Calculations on orthorhombic Ti2TaVGe2 [Immm, orthorhombic] with PBEsol yield a lowest optical phonon at the zone centre (negative if imaginary) of 120.6 cm⁻¹.

Calculations on Ni9Al2Si [P4/mmm] (at 3 GPa) with PBEsol yield a volume of 10.6 Å³/atom.

Calculations on BaAlAsPO8 [P3m1] with r2SCAN yield a calculated band gap of 0.00 eV.

Calculations on orthorhombic Rh4CuAl3 [Pmmm, orthorhombic] (P = 1.5 GPa) with r2SCAN yield a lattice constant a of 2.964 Å, a lattice constant b of 4.185 Å, a lattice constant c of 8.370 Å, a density of 8.895 g/cm³, a mean distance to the nearest neighbour of 2.537 Å and a shortest distance from Rh to its first shell of neighbours of 2.525 Å.

With PET-OMat-S (machine-learned potential), we obtain for rhombohedral Mn2V3AlS8 [R-3m, rhombohedral] a bulk modulus of 77 GPa.

With PBEsol, we obtain for Cd4ZnSeTe4 [R3m] a volume of 31.7 Å³/atom.

Calculations on YbNbO4 [I41/amd] with r2SCAN yield an elastic constant C13 of 93.61 GPa, an elastic constant C33 of 279.4 GPa, an elastic constant C44 of 17.91 GPa, a Poisson's ratio (Hill average) of 0.384, a longitudinal speed of sound in a polycrystal of 5.531 km/s and a transverse speed of sound in a polycrystal of 2.404 km/s.

With GLLB-SC, we obtain for monoclinic GeIBr2 [C2/m, monoclinic] a calculated smallest direct gap of 3.806 eV.

With PET-OMAD-S (machine-learned potential), we obtain for trigonal In2AlSbAs2 [P-3m1, trigonal] a volume of 22.6 Å³/atom.

Calculations on trigonal Li2PbF6 [P321, trigonal] with HSE06 (remark: doubtful) yield a hole mass (harmonic mean over directions) of 5.085 m_e.

Calculations on monoclinic Mg2Cd2TeSe3 [Pm, monoclinic] with WC yield a hole mass (harmonic mean over directions) of 0.321 m_e.

Calculations on tetragonal CsCuBr3 [I4/mmm, tetragonal] (+0.8% uniaxial strain parallel to [001]) with HSE06 yield a calculated smallest direct gap of 0.741 eV, an energy relative to the unstrained cell of 0.154 meV/atom and a uniaxial stress, positive in tension of 0.125 GPa.